First-principles data

With HSE06 on r2SCAN geometries, we obtain for an O atom (bonded to 3 Ga at 1.87 to 2.27 Å) in a-InGaO (In:Ga = 1:5) (non-defective cell, melt-quench realization 7) (remark: such values missed their lab check; a learned potential made the glass) a quadrupole coupling C_Q of ¹⁷O of 5.96 MHz.
With r2SCAN+rVV10, we obtain for polar Pca2₁ HfO2 containing La on 12.5% of cation sites together with compensating O-site vacancies on 3.12% of O sites (in-plane cell vectors of the polar phase's (001) plane scaled by +2% biaxial strain, own orientation of lowest energy, one special quasi-random Hf28La4O62 cell) (remark: not checked against measurements) a shortest edge of the pseudocubic cell of 5.042 Å, a middle edge of the pseudocubic cell of 5.196 Å and a longest edge of the pseudocubic cell of 5.374 Å.
With r2SCAN+rVV10 on r2SCAN geometries, we obtain for an extra Sn atom in organosilicate glass (SiCOH) with one methyl group to each Si (charge state q = +1, electron chemical potential at midgap, average over the cells' most stable sites) (remark: not checked against measurements; the glass is a bond-switching model) a solution energy (against bulk Sn) of 2.63 eV and a solution energy (against a free Sn atom) of -0.76 eV.
Calculations on the reaction Al* + F* + HCl(g) → AlCl* + HF(g) at a top Al atom (originally bonded to 6 F) on α-AlF3(01-12) at its sixfold site (1.92 nm² cell) with rev-vdW-DF2//r2SCAN+rVV10 (remark: not checked against measurements) yield a reaction energy of the ligand's uptake of 0.35 eV.
Calculations on an Y–vacancy defect pair (YAl–VAl) in aluminium nitride (charge -1, spin 1, about Cs symmetry, nucleus: Al with 4 N at 1.87 to 1.89 Å, 1.88 Å from the atom with the most spin, mean of 2 alike) with HSE (remark: the sign means little, as η is near 1) yield a quadrupole coupling eQVzz/h of ²⁷Al of 3.22 MHz and a field-gradient asymmetry η of 0.99.
With transition-state theory on r2SCAN+rVV10, we obtain for a single Cu adatom on the Al(111) surface whose outermost layer is one-quarter Zn (remark: not checked against measurements; the added element's arrangement is assumed; only a scale, as the barrier is under 3 kT) a rate per path of hopping in the easiest direction (400 °C) of 1.6e+11 s⁻¹.
Calculations on Mg segregated to a substitutional site at the Σ5 (310)[001] STGB in fcc Cu (0 K tensile test normal to the grain boundary with no lateral cell relaxation, one Mg atom for every 0.20 nm² of boundary, 40-site bicrystal model measuring 3.6 Å in its narrowest direction with a boundary every 12 Å) with RPBE (remark: not checked against measurements; too small to tell from the scatter between runs) yield a change in the ideal tensile strength from the clean boundary's of -2.8 %.
Calculations on perovskite-type CaTiO3 in which zinc replaces 1 of the calcium atoms in 8 formula units (zero-stress equilibrium, Pm structure, pseudocubic a ≤ b ≤ c, single domain, 0 K, fixed strain) with GGA-PBEsol (remark: the same calculation in r2SCAN+rVV10 missed its lab check; the perovskite cell's tilts and polarity may come from its cation order; the cell is polar, so this may be a frozen ferroelectric's response; r2SCAN+rVV10 overestimates undoped CaTiO3's permittivity) yield a permittivity between fields of ±1 MV/cm (along a) of 128, a polarization induced by 1 MV/cm (along a, in the stiffer sense) of 8.14 μC/cm², an energy density stored at 1 MV/cm (along a, in the stiffer sense) of 3.65 J/cm³, a polarization induced by 1 MV/cm (along a, in the softer sense) of 14.29 μC/cm² and an energy density stored at 1 MV/cm (along a, in the softer sense) of 7.25 J/cm³.